DFT results

Compound; Symmetry; System; Theory; Result; lab value
GeSi₄C; No. 44; neutral silicon vacancy (site 4 of 4), 30-site supercell; GFN1-xTB (tight binding); density of states N(E) averaged over approximately EF ± 0.4 eV 0.224 states/eV per atom; -
stishovite (silicon dioxide); -; -; PBE+D3(BJ); formation energy per atom -2.70 eV atom⁻¹; formation enthalpy = -874.4 kJ/mol (stishovite, 298 K)